* calcium hafnium tin oxide (Ca2HfSnO6) (P4/mmm): HSE06@PBE calculated band gap Eg 4.6 eV
* tantalum tungsten molybdenum arsenide (TaWMoAs3) (P3m1): DFT (PBE) calculated band gap Eg 0.0 eV
* AlBN2 (Pmma): HSE06@PBE calculated band gap Eg 3.5 eV
* Cu2SSe (P3m1), -2% biaxial strain in the (100) plane: PBE+D3(BJ) calculated band gap Eg 0.0 eV